First-principles data

We ran PET-OMat-S (machine-learned potential) on CsLiPb2Cl6 (P4/mmm) and found that its heat of formation is -1.47 eV/atom.

When Hf3MoN4 (Cmmm) is calculated with PBEsol (remark: without LO-TO splitting), the highest Γ-point phonon frequency is 566 1/cm.

When Bi4NO4Br (C2/m) (-1.5% uniaxial strain along [010]) is calculated with PBEsol, the longest O bond length in the first coordination shell is 2.465 Å and the average lateral strain is 0.488 %.

When germanium disulphide-II (-1.5% biaxial strain in (110), no Poisson relaxation) is calculated with PBEsol, the hole effective mass (harmonic mean over directions) is 0.552 m_e, the E_strain is 2.748 meV/atom and the average in-plane normal stress (+ tensile, − compressive) is -0.964 GPa.